Within HSE06 on r2SCAN+rVV10 geometries, ZB GaN containing 33.3% lanthanum (cation basis) (zero stress, one Ga32La16N48 special quasirandom structure (SQS)) (remark: not checked against measurements; sensitive to the k-mesh or electronic state) is found to have a relative energy with respect to the wurtzite phase of 46.7 meV per formula unit. zb-GaN:Ca,Ta with Ca on 4.17% and Ta on 2.08% of cation sites (zero stress, one Ga45Ca2TaN48 special quasirandom structure (SQS)) was studied in HSE06 on r2SCAN+rVV10 geometries (remark: not checked against measurements), where its relative energy with respect to the wurtzite phase equals 36.0 meV per formula unit. GaN:Sc (33.3 cat%), layered hexagonal structure with the layers fixed flat (zero stress, one Ga32Sc16N48 special quasirandom structure (SQS)) was studied in DFT-PBEsol (remark: not checked against measurements), where its relative energy with respect to the wurtzite phase equals 181.5 meV per formula unit. Within DFT (r2SCAN), cubic rocksalt (B1) AlN with 33.3% dysprosium substitution on the cation sublattice (zero stress, one Al32Dy16N48 special quasirandom structure (SQS)) (remark: the same calculation in r2SCAN+rVV10 missed its lab check) is found to have a relative energy with respect to the wurtzite phase of 348.2 meV per formula unit. Within DFT (r2SCAN), rs-Al0.67Sc0.33N doped with 18.8 cat.% Be and compensated by V_N on 6.25% of the N sites (zero stress, one Al23Sc16Be9N45 special quasirandom structure (SQS)) (remark: the same calculation in r2SCAN+rVV10 missed its lab check) is found to have a relative energy with respect to the wurtzite phase of 109.5 meV per formula unit. ZB AlN containing 8.33% boron (cation basis) (zero stress, one Al44B4N48 special quasirandom structure (SQS)) was studied in HSE06 on r2SCAN+rVV10 geometries (remark: not checked against measurements), where its relative energy with respect to the wurtzite phase equals 60.4 meV per formula unit. Within r2SCAN+rVV10, cubic rocksalt (B1) GaN with 50% yttrium substitution on the cation sublattice (zero stress, one Ga24Y24N48 special quasirandom structure (SQS)) (remark: this method missed its lab check) is found to have a relative energy with respect to the wurtzite phase of 230.5 meV per formula unit. Within DFT-PBEsol, calcium and silicon co-doped AlN, hexagonal BN-like polymorph with planarity enforced, 16.7% and 16.7% of cation sites respectively (zero stress, one Al32Ca8Si8N48 special quasirandom structure (SQS)) (remark: not checked against measurements) is found to have a relative energy with respect to the wurtzite phase of 263.8 meV per formula unit. Within DFT (r2SCAN), cubic rocksalt (B1) Al0.75Sc0.25N doped with titanium on 12.5% of the cation sites, charge-balanced by vacancies on 4.17% of the cation sites (zero stress, one Al28Sc12Ti6N48 special quasirandom structure (SQS)) (remark: the same calculation in r2SCAN+rVV10 missed its lab check) is found to have a relative energy with respect to the wurtzite phase of 75.0 meV per formula unit. zinc blende Zn0.67Mg0.33O with Na on 4.17% of the cation sites and compensating vacancies on 2.08% of the O sites (stress-free, one quasi-random Zn30Mg16Na2O47 cell) was studied in DFT (LDA) (remark: not checked against measurements), where its relative energy with respect to the wurtzite phase equals 31.0 meV per formula unit. magnesium and silicon co-doped AlN, hexagonal BN-like polymorph with planarity enforced, 16.7% and 16.7% of cation sites respectively (zero stress, one Al32Mg8Si8N48 special quasirandom structure (SQS)) was studied in DFT (LDA) (remark: not checked against measurements), where its relative energy with respect to the wurtzite phase equals 198.6 meV per formula unit. calcium and hafnium co-doped AlN, hexagonal BN-like polymorph with planarity enforced, 4.17% and 4.17% of cation sites respectively (zero stress, one Al44Ca2Hf2N48 special quasirandom structure (SQS)) was studied in DFT-PBEsol (remark: not checked against measurements), where its relative energy with respect to the wurtzite phase equals 160.5 meV per formula unit. layered hexagonal GaN, held flat (cell relaxed to zero stress) was studied in HSE06 on r2SCAN+rVV10 geometries (remark: not checked against measurements), where its relative energy with respect to the wurtzite phase equals 489.7 meV per formula unit. zinc blende GaN with Zn on 25% of the cation sites and Hf on 25% of the cation sites (stress-free, one quasi-random Ga24Zn12Hf12N48 cell) was studied in DFT-PBEsol (remark: not checked against measurements), where its relative energy with respect to the wurtzite phase equals 25.0 meV per formula unit. Within DFT (r2SCAN), GaN:Er (33.3 cat%), layered hexagonal structure with the layers fixed flat (zero stress, one Ga32Er16N48 special quasirandom structure (SQS)) (remark: not checked against measurements) is found to have a relative energy with respect to the wurtzite phase of 258.1 meV per formula unit. Within DFT-PBEsol, cubic rocksalt (B1) AlN with 25% gadolinium substitution on the cation sublattice (zero stress, one Al36Gd12N48 special quasirandom structure (SQS)) (remark: the same calculation in r2SCAN+rVV10 missed its lab check) is found to have a relative energy with respect to the wurtzite phase of 314.6 meV per formula unit. magnesium and titanium co-doped Al0.67Sc0.33N, hexagonal BN-like polymorph with planarity enforced, 2.08% and 2.08% of cation sites respectively (zero stress, one Al30Sc16TiMgN48 special quasirandom structure (SQS)) was studied in DFT (r2SCAN) (remark: not checked against measurements), where its relative energy with respect to the wurtzite phase equals 69.1 meV per formula unit. cubic rocksalt (B1) GaN doped with germanium on 6.25% of the cation sites, charge-balanced by vacancies on 2.08% of the cation sites (zero stress, one Ga44Ge3N48 special quasirandom structure (SQS)) was studied in DFT (r2SCAN) (remark: the same calculation in r2SCAN+rVV10 missed its lab check), where its relative energy with respect to the wurtzite phase equals 878.9 meV per formula unit. Within DFT-PBEsol, zinc blende AlN with Be on 6.25% of the cation sites and compensating vacancies on 2.08% of the N sites (stress-free, one quasi-random Al45Be3N47 cell) (remark: not checked against measurements) is found to have a relative energy with respect to the wurtzite phase of 25.8 meV per formula unit. Within HSE06 on r2SCAN+rVV10 geometries, zb-GaN:Ca,Ti with Ca on 12.5% and Ti on 12.5% of cation sites (zero stress, one Ga36Ca6Ti6N48 special quasirandom structure (SQS)) (remark: not checked against measurements; sensitive to the k-mesh or electronic state) is found to have a relative energy with respect to the wurtzite phase of 23.3 meV per formula unit. zb-AlN:Zn,Ti with Zn on 25% and Ti on 25% of cation sites (zero stress, one Al24Zn12Ti12N48 special quasirandom structure (SQS)) was studied in r2SCAN+rVV10 (remark: not checked against measurements), where its relative energy with respect to the wurtzite phase equals 39.8 meV per formula unit. Within r2SCAN+rVV10, cubic rocksalt (B1) GaN with 50% scandium substitution on the cation sublattice (zero stress, one Ga24Sc24N48 special quasirandom structure (SQS)) (remark: this method missed its lab check) is found to have a relative energy with respect to the wurtzite phase of 142.0 meV per formula unit. Within DFT (r2SCAN), layered hexagonal (held flat) Al0.75Sc0.25N with Ga on 8.33% of the cation sites (stress-free, one quasi-random Al32Sc12Ga4N48 cell) (remark: not checked against measurements) is found to have a relative energy with respect to the wurtzite phase of 148.2 meV per formula unit. ZB ZnO containing 16.7% strontium (cation basis) (zero stress, one Zn40Sr8O48 special quasirandom structure (SQS)) was studied in HSE06 on r2SCAN+rVV10 geometries (remark: not checked against measurements), where its relative energy with respect to the wurtzite phase equals 36.6 meV per formula unit. cubic rocksalt (B1) Al0.83Sc0.17N with 33.3% gallium substitution on the cation sublattice (zero stress, one Al24Ga16Sc8N48 special quasirandom structure (SQS)) was studied in DFT (r2SCAN) (remark: the same calculation in r2SCAN+rVV10 missed its lab check), where its relative energy with respect to the wurtzite phase equals 435.5 meV per formula unit. Within DFT (LDA), zinc blende AlN with Sc on 16.7% of the cation sites (stress-free, one quasi-random Al40Sc8N48 cell) (remark: not checked against measurements) is found to have a relative energy with respect to the wurtzite phase of 72.6 meV per formula unit. AlN:Zr with compensating cation vacancies, layered hexagonal with the layers fixed flat, cation-site fractions 12.5% Zr and 4.17% vacant (zero stress, one Al40Zr6N48 special quasirandom structure (SQS)) was studied in r2SCAN+rVV10 (remark: not checked against measurements), where its relative energy with respect to the wurtzite phase equals 147.3 meV per formula unit. Al0.75Sc0.25N:Mg,O (rock salt, Mg cation fraction 4.17%, O anion fraction 4.17%) (zero stress, one Al34Sc12Mg2N46O2 special quasirandom structure (SQS)) was studied in DFT (LDA) (remark: the same calculation in r2SCAN+rVV10 missed its lab check), where its relative energy with respect to the wurtzite phase equals 44.1 meV per formula unit. rock-salt GaN co-doped with 16.7 at.% Mg and 8.33 at.% Nb (cation basis) (zero stress, one Ga36Mg8Nb4N48 special quasirandom structure (SQS)) was studied in r2SCAN+rVV10 (remark: this method missed its lab check), where its relative energy with respect to the wurtzite phase equals 548.8 meV per formula unit. Within DFT (r2SCAN), vacancy-compensated layered hexagonal AlN (buckling fixed at zero, 12.5 cation% Zn, 4.17% of N sites vacant) (zero stress, one Al42Zn6N46 special quasirandom structure (SQS)) (remark: not checked against measurements) is found to have a relative energy with respect to the wurtzite phase of 207.7 meV per formula unit. GaN constrained to the flat-layered hexagonal structure with Sc (41.7% of total cations) progressively filling consecutive cation layers stacked along [0001] (Ga28Sc20N48 periodic cell, no epitaxial constraint, relaxed lattice) was studied in r2SCAN+rVV10 (remark: not checked against measurements), where its relative energy with respect to the wurtzite phase equals 146.3 meV per formula unit. Within r2SCAN+rVV10, zinc-blende Al0.67Sc0.33N doped with 6.25% Mg on the cation sublattice and compensated by 2.08% vacancies on the N sublattice (zero stress, one Al29Sc16Mg3N47 special quasirandom structure (SQS)) (remark: not checked against measurements) is found to have a relative energy with respect to the wurtzite phase of 131.7 meV per formula unit.